First-principles data

- B2 TiRu, (110) surface, 6.5-Å-thick slab: r²SCAN average distance from each atom to its closest neighbor 2.610 Å, slab thickness between the outermost nuclei 4.326 Å, minimum atomic pair distance r_min 2.568 Å
- Sr2HgAsSb (Cmc21), (100) surface, 4.6 Å film: HSE06 calculated bandgap 0.68 eV
- Cr2TaNbC4 (R-3m), (11-20) surface, 4.6 Å film: SevenNet-0 (machine-learned potential) γ_surf 2.41 J/m2
- wurtzite InAs (P63mc), Ga substituting for In, 1 in 18: r²SCAN calculated energy of the lowest unoccupied state relative to the highest occupied state 0.158 eV
- ScTiIrNi (F-43m), (110) surface, 4.4 Å film: HISS+SOC (remark: doubtful: it includes the strain energy of another functional's geometry) γ_surf 1.57 J/m2
- hexagonal NbMoSi (P-62m), (10-10) surface, 11.9-Å-thick slab: HSE06 E_vac − E_F 4.29 eV
- ZrV4Mo (F-43m), Nb substituting for V, 1 in 16: r²SCAN substitution energy E_sub 0.25 eV
- orthorhombic Co2Ni3Al3 (Amm2): EAM (force field) (remark: doubtful: it relaxed to a cell whose proportions differ from the given one's by over 8%) compression modulus 176 GPa
- Ti3Fe2Al (P4/mmm), neutral Fe-on-Ti antisite (13-fold site), 24-atom cell, from the pure elements: r²SCAN (remark: doubtful: the cells may be in different spin or electronic states, so their differences needn't come from the stated change) defect formation enthalpy ΔH_f -0.04 eV
- cubic RbVN2 (Fd-3m), Nb_V defect, 6.25% Nb-doped: HSE06 calculated largest E_g near the Fermi energy 1.350 eV, calculated energy of the lowest unoccupied state relative to the highest occupied state 1.350 eV
- 2H-aluminum phosphide, (11-20) surface, 7.7-Å-thick slab: LDA VBM depth below vacuum 6.01 eV
- Cd3ZnSn2O8 (Pm), neutral Sn vacancy (site 1 of 2), 28-atom cell: PBEsol calculated energy of the lowest unoccupied state relative to the highest occupied state 0.000 eV
- MgMnSe2 (P-4m2): r²SCAN total magnetic moment per atom 1.25 μB/atom
- orthorhombic distrontium silicide (Pnma): HSE06@PBE calculated bandgap 0.81 eV
- triclinic MgCoZn11 (P-1): r²SCAN density of states N(E) averaged over approximately E_F ± 0.4 eV 0.330 states/eV per atom
- triclinic Au8CdCu5Zn2 (P-1), middle dopant–dopant configuration: SOGGA11 density of states N(E) averaged over approximately E_F ± 0.4 eV 0.307 states/eV per atom
- hexagonal Zr2Pt2GaAl (P-6m2), neutral Ga_Zr defect, relative to the pure elements, supercell of 36 atoms: LDA (remark: doubtful: it includes the strain energy of another functional's geometry) defect formation enthalpy ΔH_f 1.52 eV
- TiNbMo4Ru2 (R-3m), (11-20) surface, 4.4 Å film: HSE06 calculated bandgap 0.00 eV
- tetragonal Ti2VC3 (I4/mmm), (100) surface, 6.0-Å-thick slab: MGGAC E_vac − E_F 3.77 eV
- trigonal Pt7Cu2 (P-31m): HSE06 density of states N(E) averaged over approximately E_F ± 0.4 eV 0.661 states/eV per atom
- monoclinic HfMoPt4Si6 (Pm): HSE12s density of states N(E) averaged over approximately E_F ± 0.4 eV 0.224 states/eV per atom
- stannite Cu2HgSiTe4 (I-42m), S substituting for Te, 1 in 16: PET-OMat-S (machine-learned potential) substitution energy E_sub -0.30 eV
- monoclinic MgCd3Zn2Te3Se3 (Cm): r²SCAN ΔH_f -0.74 eV per atom
- rhombohedral MnNiSe3 (R-3): MACE-MPA-0 (machine-learned potential) (remark: not the ground state) G_H 25.92 GPa, polycrystalline Young's modulus (Hill) 64.89 GPa, elastic tensor component C11 94.64 GPa, elastic tensor component C12 34.50 GPa, elastic tensor component C13 25.45 GPa, elastic tensor component C33 52.25 GPa
- monoclinic CuGaW2O8 (C2/c), P_O defect (next to 1 Cu and 2 W), 1-in-32 replacement: r²SCAN lattice parameter a 9.399 Å, cell parameter along the b axis 11.44 Å, lattice constant c 4.953 Å, average nearest-neighbor distance at the 3-coordinate dopant site 2.261 Å, atomic volume change ΔΩ/Ω_0 3.456 %
- orthorhombic Sc3Ni4Ge2Si2 (Immm), neutral Si_Ge defect, periodic cell with 33 atoms: MGGAC density of states N(E) averaged over approximately E_F ± 0.4 eV 0.477 states/eV per atom
- Zr2TiPdTe8, neutral V_Te defect (site 6 of 8) in a sheet, periodic cell with 36 atoms: r²SCAN thickness t measured between outermost atomic centres 3.797 Å, average outward displacement of the defect's nearest neighbors 0.391 Å, largest displacement of a host atom 0.406 Å
- tetragonal Y5Ru4Ni (P4/mmm): PBEsol (remark: without LO-TO splitting) maximum zone-center phonon frequency (no LO-TO splitting) 223 cm^-1
- monoclinic Al5N4As (Cm), C_N defect (site 1 of 2), 1-in-12 replacement: TM density of states N(E) averaged over approximately E_F ± 0.4 eV 0.048 states/eV per atom
- orthorhombic ScZr2Fe (Pnma), (100) surface, 9.4-Å-thick slab: MACE-MPA-0 (machine-learned potential) γ_surf 1.62 J/m2
- Ba2CoSi2O7 (P-421m), Sr substituting for Ba, 12.5% Sr: PBEsol total magnetic moment per cell 12 μB, maximum local spin moment 2.444 μB
- Ca4Ag3Ge (R-3m), neutral Ca vacancy (8-fold site), 32-atom cell: r2SCAN+SOC density of states N(E) averaged over approximately E_F ± 0.4 eV 0.413 states/eV per atom